First-principles data

Task: estimate the HSE06 result for the silicon–zinc complex (Si_{Ga}–Zn_{Ga}) in beta-Ga2O3 (in its lowest form at each charge) (remark: not checked against measurements).
Answer: (+1/0) defect level above the top of the valence band 0.74 eV, dε(+1/0)/dP, referenced to the VBM -11 meV/GPa and pressure coefficient of the depth of the (+1/0) charge transition level below the conduction band edge 57 meV/GPa

Q: What does PBEsol give for Mg at the [1-100](11-23) STGB in hcp Ru (tilt axis [1-100], boundary plane (11-23)) (one solute atom per 0.83 nm²) (remark: the same calculation in r2SCAN missed its lab check)?
A: The E_seg at the most favorable segregation site, relative to a substitutional site in bulk Ru (negative if bound) is -1.33 eV.

Task: estimate the CCSD(T)//ωB97X-D3(BJ) result for the gas-phase reaction between WCl5 and SiHCl yielding the insertion product W(SiHCl2)Cl4 (remark: the same calculation in ωB97M-V missed its lab check on transition metals' reaction enthalpies; strong spin-orbit coupling is left out; the bond is only partly broken in the product).
Answer: enthalpy change of the reaction at 298 K -214.2 kJ/mol

Task: estimate the HSE06 + one-dimensional multiphonon theory result for nickel at the titanium position in rutile (TiO2) (net spin 2 μB at charge +2 and 1 μB at charge +1) (remark: the same atoms are lower as another defect; the spin is unsure; one charge is never the lowest (negative U); depends on the cell's size; the host also self-traps holes; from an extrapolated curve; such values missed their lab check badly, and real capture can be far faster).
Answer: σ_p(T = 300 K) for direct multiphonon capture of a hole at a defect of charge +1 4e-16 cm², σ_p(T = 150 K) for direct multiphonon capture of a hole at a defect of charge +1 7.7e-17 cm², σ_p(T = 450 K) for direct multiphonon capture of a hole at a defect of charge +1 8.5e-16 cm², C_p (300 K, direct multiphonon capture, defect charge q = +1 before capture) 2.9e-09 cm³/s and apparent activation energy E_σ for hole capture at charge +1, from the cross-section near 300 K 0.06 eV

Q: What does PW6B95-D3(BJ)//ωB97X-D3(BJ) give for the product complex of the gas-phase reaction Hf(CH3)2Cp2 + HOSiH2OSiH2OH → Hf(OSiH2OSiH2OH)(CH3)2Cp + CpH (singlet; path: direct proton transfer from the second OH; second reactant: a molecular model of a pair of neighbouring silanols; surface modeled: silica) (remark: not checked against measurements)?
A: The ΔH(298 K) relative to separated reactants is -43.2 kJ/mol.

Q: What does r2SCAN give for an O atom (bonded to 2 In and 2 Zn; 3.48 Å from the defect) at interstitial H (charge +1; as a hydroxyl; nearest metals Zn at 2.4 Å, Zn at 2.5 Å, In at 2.6 Å, In at 2.7 Å and In at 2.7 Å) in amorphous ternary oxide containing indium and zinc in a mole ratio of 1 to 3 (remark: not checked against measurements; a learned potential made the glass; without the cell's charged background, about 0.2 eV higher per unit of positive charge; with the core hole its sign may differ)?
A: The initial-state O 1s binding energy relative to the average for oxygen in the defect-free film is -0.09 eV and the O 1s BE shift (initial state only, same atom, defective minus pristine) is 0.12 eV.

Q: What does r2SCAN+rVV10 give for an MFM capacitor at V = 0 (film: Pca21 Hf0.5Zr0.5O2 (001), both electrodes: W (110)) (8 cation planes thick, ordered alloy, bcc W strained to fit the film, abrupt single-domain model, polarization counted from cubic fluorite, polarized from bottom to top, with one added O atom between cation planes 2 and 3 from the bottom, one per 79 Å², neutral cell, planes counted from the interface that the polarization points away from) (remark: not checked against measurements; the added atom left the layer that it was put in)?
A: The average cation Bader charge in cation layer 1 is 2.49 e, the average cation Bader charge in cation layer 2 is 2.66 e, the average cation Bader charge in cation layer 3 is 2.67 e, the average cation Bader charge in cation layer 4 is 2.67 e, the average cation Bader charge in cation layer 5 is 2.67 e and the average cation Bader charge in cation layer 6 is 2.67 e.

Task: estimate the r2SCAN ΔSCF on r2SCAN+rVV10 geometries result for a surface Cu atom (bonded to 8 Cu, and to Cl of the adsorbate; level with the adsorbate-free surface's top heavy atom; one of 6 alike) beside the adsorbed product of the step WCl5 → WCl4* + Cl* on clean (100) surface of copper (coverage 0.99 per nm²) (remark: its lab check passed, but had no case like this; may be in another magnetic state; the product may have lower forms).
Answer: Cu 2p3/2 core-level binding energy relative to E_F (calibrated against one experimental peak) 932.16 eV, Cu 2p3/2 relative binding energy (substrate line set to zero) -0.64 eV, initial-state contribution to the Cu 2p3/2 core-level shift relative to the substrate peak -0.56 eV and final-state contribution to the Cu 2p3/2 core-level shift relative to the substrate peak -0.08 eV

Q: What does LDA give for a bilayer of α-In2Se3-type Al2Te3 (fourfold side down) in AbBcA CbBaC stacking (sites lettered from the bottom, anions in capitals) (remark: not checked against measurements; rough, as the gap is nearly or fully closed)?
A: The VBM relative to the vacuum level above is -5.693 eV and the CBM vs. vacuum (top surface) is -5.698 eV.

Task: estimate the HSE06-D3(BJ) on r2SCAN+rVV10 geometries result for a parallel bilayer of GaSe-type AlSe on GaSe midway between AbbA BccB and AbbA CaaC stacking (sites lettered from the bottom, anions in capitals, strained to a common lattice) (remark: not checked against measurements; sensitive to the layer spacing, which this method didn't relax).
Answer: sliding energy measured from the AbbA BccB registry 19.58 meV per unit cell

Task: estimate the r2SCAN result for migration of the complex of substitutional Ag and a vacancy on Ru sites along the Σ3 (112) symmetric tilt grain boundary about [1-10] in CsCl-structured RuAl (remark: not checked against measurements).
Answer: barrier height for diffusive migration along [1-10] 2.53 eV

Task: estimate the PBEsol on r2SCAN geometries result for Ir migration by the vacancy mechanism in HfC (Fm-3m) (on C's site, paired with a vacancy of C) (remark: not checked against measurements).
Answer: E_b(solute–vacancy), with E_b > 0 for attraction 0.40 eV

Q: What does HSE06 on r2SCAN geometries give for an O atom (bonded to 2 In and 1 Ga; 2.93 Å from the defect) at an O vacancy (charge 0; the missing O was bonded to 2 Ga and 1 Zn; nearest metals Ga at 1.6 Å, Zn at 1.7 Å, Ga at 2.2 Å, Ga at 2.6 Å and In at 3.3 Å) in amorphous In-Ga-Zn-O (In:Ga:Zn = 1:4:1) (remark: such values missed their lab check; a learned potential made the glass)?
A: The ¹⁷O QCC (C_Q) is 6.35 MHz.

Q: What does r2SCAN on PBEsol geometries give for randomly placed Cu atoms on Ni sites in NiAl (Pm-3m) (25.0 per 100 lattice sites, or 50% of the Ni sites)?
A: The approximate Ni share of the projected DOS at the Fermi level is 62 %, the approximate Al share of the projected DOS at the Fermi level is 14 % and the approximate Cu share of the projected DOS at the Fermi level is 24 %.

Q: What does rev-vdW-DF2 give for the reaction Ni(acac)2(g) + 23/2 O2(g) → Ni(s) + 10 CO2(g) + 7 H2O(g) (acac: acetylacetonate) (remark: this method missed its lab check, putting depositions too far uphill)?
A: The electronic contribution to the reaction energy is -47.10 eV, the Gibbs reaction energy at 200 °C, all gases at 1 bar each is -49.74 eV, the Gibbs reaction energy at 300 °C, all gases at 1 bar each is -50.32 eV and the Gibbs reaction energy at 400 °C, all gases at 1 bar each is -50.91 eV.

Q: What does rev-vdW-DF2 give for Si3H8* → SiH3SiH2* + SiH3* on the (111) face of NiSi, Ni/Si-terminated, with 8.6 CO nm⁻² preadsorbed (1.16 nm² cell) (remark: this method missed its lab check on clean surfaces' barriers; the surface itself rearranges; the layer rearranges into a higher form than its reference, and a lower one may exist; the barrier may be too high, as the path starts above the reactants' lowest state)?
A: The reverse activation barrier from the separately adsorbed products is 3.26 eV.

Q: What does harmonic transition-state theory on rev-vdW-DF2 give for Ir(CH2CHCH2)(CO)3(ads) → Ir(CH2CCH2)(CO)3(ads) + H(ads) on Ir(211) at a CH2CHCH2 precoverage of 2.2 nm⁻² (1.82 nm² cell) (remark: this method missed its lab check on clean surfaces' barriers; may be too fast, as any rise to the separated fragments isn't counted)?
A: The log10 of the reactive uptake coefficient at 300 °C, excluding site blocking by the layer is 0.0.

Task: estimate the r2SCAN result for an O atom (bonded to 3 In and 1 Zn; 3.22 Å from the defect) at an O vacancy with one H 2.1 Å away (charge -1; as H on metal; the missing O was bonded to 3 In; the metals nearest to the vacant site are In at 1.8 Å, In at 2.1 Å, In at 2.5 Å, In at 3.7 Å and In at 3.7 Å) in amorphous In-Ga-Zn-O (In:Ga:Zn = 3:1:2) (remark: such values missed their lab check; a learned potential made the glass; the structure isn't a minimum in HSE06; it may ionize in a larger cell; metals trap two of the electrons, and in HSE06 such forms are almost never as stable as charge +1).
Answer: ¹⁷O QCC (C_Q) 1.91 MHz and quadrupolar asymmetry 0.84

Q: What does optB86b-vdW on r2SCAN geometries give for potassium diffusion by exchange with a vacancy in ScAl (Pm-3m) (on Sc's site, paired with a vacancy of Sc) (remark: the same calculation in r2SCAN missed its lab check; the whole cell distorts, so it may depend on the cell's size; may not be converged with the cell's size; an upper bound)?
A: The extrinsic diffusion activation energy (fixed vacancy concentration) is 1.65 eV.

Task: estimate the r2SCAN result for C diffusion along the coincidence interface of Mo(001) with TiN(001) (matched at 8:9 surface cells, rotated by 45°, TiN strained by -0.7% and -0.7%) (remark: this method missed its lab check; an idealized interface).
Answer: Q along [010] (formation + migration) 2.27 eV, Q along [-100] (formation + migration) 2.27 eV, activation energy difference relative to bulk diffusion, along the easiest direction 0.95 eV and difference between grain-boundary and bulk activation energies plus segregation energy (lowest-barrier direction) -1.30 eV

Q: What does ωB97M-V//r2SCAN+rVV10 give for the reaction La* + 3 Cl* + 2 H2(g) → La vacancy + LaH2Cl(g) + 2 HCl(g) at a top La atom (originally bonded to 8 Cl) on (10-10)-oriented LaCl3 surface (1.96 nm² cell) (remark: r2SCAN+rVV10 missed its lab check on which materials etch)?
A: The ΔE_overall per atom removed is 10.23 eV.

Q: What does HISS give for a near-interface Si dangling bond (3 × N back bonds) with SH added, Si3N4 on polar GaN faces (1.0 Å into the amorphous Si3N4 from interface 2, the N face, (000-1), of GaN against Si3N4) (remark: one site in one model; a metastable level in HSE06; the glass itself may hold the carrier; a lower structure may be missing; the passivant also bonds to other atoms; the passivant doesn't stay bonded at the defect; the defect moves or rebonds away from this site; the same calculation in HSE06 missed its lab check)?
A: The defect transition level (+3/+2) above E_V of GaN is 0.71 eV.

Task: estimate the rev-vdW-DF2 result for the band of the antisymmetric C-H stretch of CH3 bonded to Si (4 modes per cell) at the reacting site after the step O-H* + SiMe3(OMe) → O-SiMe2(OMe)* + CH4 on amorphous SiO2 surface carrying 4.1 × 10¹⁴ OH/cm² (1.5 nm² cell) (remark: not checked against measurements; one small patch, and a learned potential made the glass; the product may have lower forms).
Answer: IR band intensity per simulation cell (electric field along the surface normal) 1.9 km/mol

Task: estimate the r2SCAN+rVV10 with HSE06 band edges result for molybdenum at the hafnium position in 1T-HfS2 (P-3m1) (remark: less sure for a partly filled d or f shell; a charge may not be stable).
Answer: (+2/+1) defect level above the top of the valence band 0.28 eV, (+2/+1) defect level below the bottom of the conduction band 1.58 eV, (+1/0) defect level above the top of the valence band 0.43 eV and (+1/0) defect level below the bottom of the conduction band 1.42 eV

Task: estimate the r2SCAN+rVV10 result for SiMe3Cl adsorbed on Pt(111), with a quarter layer of O in fcc hollows (2×2) (coverage 0.94 per nm², intact) (remark: at best metastable, as a reacted form is lower in r2SCAN+rVV10).
Answer: surface deformation energy 0.04 eV, adsorbate deformation energy 0.06 eV, ΔE_int of the deformed adsorbate and slab -0.87 eV and change in nonlocal dispersion energy on adsorption -0.49 eV

Task: estimate the HSE06 on r2SCAN geometries result for an H atom (neighbours Ga at 1.64 Å (which has 4 O), In at 2.14 Å (5 O); nearest O at 2.49 and 2.56 Å) at an O vacancy with one H 3.2 Å away (charge 0; as H on metal; the missing O was bonded to 1 In and 2 Ga; the metals nearest to the vacant site are In at 1.6 Å, Ga at 2.0 Å, Ga at 2.7 Å, Ga at 3.5 Å and In at 3.7 Å) in amorphous ternary oxide containing indium and gallium in a mole ratio of 1 to 1 (remark: a learned potential made the glass; this form is never the stable one in HSE06).
Answer: integrated s spin density within the atom's PAW sphere 0.003 electrons

Task: estimate the harmonic transition-state theory on rev-vdW-DF2 result for the reaction RhCp(CO)2* + O* → RhCp(CO)* + CO2* on Rh(211) precovered with 7.9 O per nm² (1.78 nm² cell) (remark: this method missed its lab check on clean surfaces' barriers; the layer rearranges into a higher form than its reference, and a lower one may exist; an adsorbate's ring lies on the surface, and has nearly left its metal; the barrier may be too low, as DFT didn't follow the whole path; may be too fast, as any rise to the separated fragments isn't counted).
Answer: base-10 logarithm of the per-site forward rate constant in s⁻¹ at 200 °C and unit coverages -2.0, base-10 logarithm of the per-site forward rate constant in s⁻¹ at 300 °C and unit coverages 0.6 and base-10 logarithm of the per-site forward rate constant in s⁻¹ at 400 °C and unit coverages 2.5

Q: What does harmonic transition-state theory on optB88-vdW//rev-vdW-DF2 give for the elementary step SiH(CH3)3* → SiH(CH3)2* + CH3* on Mo(110) at an F precoverage of 10.7 nm⁻² (1.12 nm² cell) (remark: the same calculation in rev-vdW-DF2 missed its lab check on clean surfaces' barriers; the layer has a lower arrangement that the search missed; the layer rearranges into a higher form than its reference, and a lower one may exist; only an estimate, as no saddle converged; may be too fast, as any rise to the separated fragments isn't counted)?
A: The log10 of the reactive uptake coefficient at 300 °C, excluding site blocking by the layer is -7.6.

Q: What does PBEsol give for vacancy-compensated Ge-doped Zn0.67Mg0.33O in the layered hexagonal phase, kept flat, with 4.17% Ge and 4.17% vacancies per cation site (stress-free, one quasi-random Zn28Mg16Ge2O48 cell) (remark: not checked against measurements)?
A: The relative energy with respect to the wurtzite phase is 22.9 meV per formula unit.

Q: What does r2SCAN+rVV10 give for cluster of 4 Fe atoms on Ta(110) (lowest flat-lying form)?
A: The closest Fe···Fe contact within the cluster is 2.56 Å, the minimum distance to surface Ta atoms is 2.43 Å, the Q_Bader of the cluster is -1.11 e, the sum of the Hirshfeld spin moments of the cluster atoms is 11.2 Bohr magnetons and the binding energy of the cluster to the surface, relative to the free cluster in the same frozen geometry (positive if bound) is 12.09 eV.

Task: estimate the r2SCAN+rVV10 result for an isolated slab with 3 metal-atom layers built from bulk ferroelectric Pca21 Hf0.5Zr0.5O2 in the (001) orientation (polar axis c, Hf and Zr in alternate planes, 1×2 cell, with 1 × (O²⁻ added on the positive face and O²⁻ taken off on the negative face) per 53 Å² cell) (remark: not checked against measurements; it may have no barrier to the lower form; only metastable; the k-mesh can miss a band edge).
Answer: electron affinity χ of the positively poled surface, referenced to the bulk conduction band minimum 3.93 eV and EA (bulk band edge, negative polar face) 3.17 eV

Q: What does transition-state theory with Eckart tunneling on PBE0-D3(BJ)//ωB97X-D3(BJ) give for the homogeneous gas reaction in which MoH3Cl2 and SiH4 swap ligands to yield MoH4Cl and SiH3Cl (remark: not checked against measurements; a lower saddle may exist)?
A: The common logarithm of the high-pressure limiting rate coefficient in cm³ molecule⁻¹ s⁻¹ at 100 °C is -20.9, the common logarithm of the high-pressure limiting rate coefficient in cm³ molecule⁻¹ s⁻¹ at 200 °C is -19.3, the common logarithm of the high-pressure limiting rate coefficient in cm³ molecule⁻¹ s⁻¹ at 300 °C is -18.2 and the common logarithm of the high-pressure limiting rate coefficient in cm³ molecule⁻¹ s⁻¹ at 400 °C is -17.4.